First-principles data

- Er2SiO5 [P21/c]: r2SCAN shifted to the HSE06 gap n(0) 1.82, high-frequency dielectric constant 3.31, refractive index n (λ = 589 nm) 1.84, Δn(λ → ∞) 0.021, 589 nm birefringence 0.022, ν_d 61; vs measured: Er2SiO5 (C2/c): refractive index 1.807 (at 589 nm, least principal value)
- NbOBr2 [C2]: r2SCAN+rVV10 shifted to the HSE06 gap n(0) 2.38, high-frequency dielectric constant 5.64, refractive index n (λ = 589 nm) 2.60, Δn(λ → ∞) 0.405, 589 nm birefringence 0.649, energy at which direct absorption first reaches 1 per micrometre 2.11 eV